Calculated properties

Rh(C2H4)2(acac) adsorbed on the (111) facet of rhodium precovered with 5.1 C2H5 per square nanometre, 1.57 nm² cell, acac: acetylacetonate; r2SCAN+rVV10//rev-vdW-DF2 (remark: the same calculation in rev-vdW-DF2 missed its lab check on clean surfaces; it may split as it lands; the slab's lower magnetic state isn't used; it binds differently on the clean surface); change in adsorption energy relative to the clean surface (positive = weaker binding) 2.33 eV
CH3CHOH adsorbed on Mo(110) precovered with 1.1 PhMe per nm², 1.75 nm² cell; r2SCAN+rVV10//rev-vdW-DF2 (remark: the same calculation in rev-vdW-DF2 missed its lab check on clean surfaces; the clean surface's cell may differ in width); change in adsorption energy relative to the clean surface (positive = weaker binding) 0.09 eV
CH3 adsorbed on Ru(0001) precovered with 1.9 (MeCp) per nm², 1.59 nm² cell; RPBE//rev-vdW-DF2 (remark: the same calculation in rev-vdW-DF2 missed its lab check on clean surfaces; the clean surface's cell may differ in width); change in adsorption energy relative to the clean surface (positive = weaker binding) 0.23 eV